DFT results

LaTiRuO₆ (space group P312, trigonal); r2SCAN+U; net spin moment: 0.0 μB/atom
Ru₃Te₅ (space group R3̄m, rhombohedral); r2SCAN+rVV10; net spin moment: 0.0 μB/atom